## polar orthorhombic (Pca21) Hf0.5Zr0.5O2 with La on 12.5% of the cation sites and compensating vacancies on 3.12% of the O sites, (001) epitaxial film, 0% biaxial strain, alloy modeled by one Hf14Zr14La4O62 SQS
r²SCAN+rVV10 results
remark: not checked against measurements
average clamped static dielectric constant: 26.8
out-of-plane static dielectric constant at fixed strain: 30.9
tr(ε∞)/3: 4.80
static dielectric constant along the long a axis at fixed strain: 23.7
static relative permittivity εr along the b axis at constant strain: 25.8
static dielectric constant parallel to the polarization axis c at constant strain: 30.9

## reaction C6H6* → cyclo[CCHCHCHCHCH]* + H* on Si-terminated C54-TiSi2(111) precovered with 18.4 Si per nm², 1.36 nm² surface supercell
harmonic transition-state theory on RPBE//rev-vdW-DF2 results
remark: the surface itself rearranges; the layer rearranges into a lower form than its reference; an adsorbed state may be short-lived; the layer is metastable; only an estimate, as no saddle converged
base-10 logarithm of the per-site reverse rate constant in s⁻¹ at 300 °C and unit coverages: -0.7

## NiSi(111) slab with Ni/Si termination and a N(CH3)2 adsorbate layer, 1.16 nm² surface supercell
rev-vdW-DF2 results
remark: not checked against measurements
adlayer energy of formation normalized per adsorbate, 0.9 adsorbates per nm², reference gases CH4, NH3 and H2: 0.65 eV
adlayer energy of formation normalized per adsorbate, 1.7 adsorbates per nm², reference gases CH4, NH3 and H2: 0.66 eV
adlayer energy of formation normalized per adsorbate, 2.6 adsorbates per nm², reference gases CH4, NH3 and H2: 0.66 eV
adlayer energy of formation normalized per adsorbate, 3.5 adsorbates per nm², reference gases CH4, NH3 and H2: 0.79 eV
adlayer energy of formation normalized per adsorbate, 4.3 adsorbates per nm², reference gases CH4, NH3 and H2: 0.94 eV
adlayer energy of formation normalized per adsorbate, 5.2 adsorbates per nm², reference gases CH4, NH3 and H2: 1.15 eV

## the reaction MoOF3* → MoF3* + O* on Mo(110)
r²SCAN+rVV10//rev-vdW-DF2 results
remark: the same calculation in rev-vdW-DF2 missed its lab check; the saddle has no imaginary mode on a rigid slab; an earlier saddle may be higher
ETS − EIS, with the adsorbed reactant as initial state: 0.34 eV

## Mo3Si (Pm-3n, cubic), Pt incorporated on the Si sublattice (Pt_Si)
RPBE results
remark: not checked against measurements
relative formation energy of Pt (most stable site = 0) under extreme Mo-rich conditions, at which a native defect forms at no energy cost: 0.00 eV
relative formation energy of Pt (most stable site = 0) under extreme Si-rich conditions, at which a native defect forms at no energy cost: 0.81 eV
relative formation energy of Pt (most stable site = 0) at chemical potentials midway between the two limits: 0.00 eV

## Ti on Mo's site in free-standing monolayer 2H-MoS2
rev-vdW-DF2 results
remark: such values missed their lab check
trap level Et − Ev (-1/-2): 1.66 eV
trap depth Ec − Et (-1/-2): 0.07 eV
(-1/-2) charge transition level relative to the vacuum level: -4.50 eV

## pristine (0001) facet of α-phase Al2O3, N atom (in C2H6N; bonded to 2 C, and to Al of the surface) of the adsorbed product of the step SiMe3(NMe2) → SiMe3* + NMe2*, coverage = 0.73/nm2
r²SCAN+rVV10 results
remark: the product may have lower forms
smallest bond length d(N–C): 1.44 Å
maximum N–C bond length: 1.45 Å
d(N–Al_surf): 1.82 Å
height z (z = 0 at the top heavy atom of the adsorbate-free surface): 2.3 Å

## a single Mo adatom at a close-packed step of Cu(100)
RPBE results
remark: the adatom is metastable, as it's lower once it enters or rearranges the surface
E(step foot) − E(terrace): -0.530 eV